Within PBEsol, a neutral Ta vacancy in ZrTaB4 [P6/mmm] (24-atom cell) is found to have an average outward displacement of the defect's nearest neighbors of -0.041 Å and a largest displacement magnitude among host-lattice atoms of 0.045 Å.
V_O⁰ (5-fold site) in BaSrTi2O6 [No. 160] (30-atom cell) was studied in PBEsol, where its average outward displacement of the defect's nearest neighbors equals 0.182 Å and its largest displacement magnitude among host-lattice atoms equals 0.250 Å.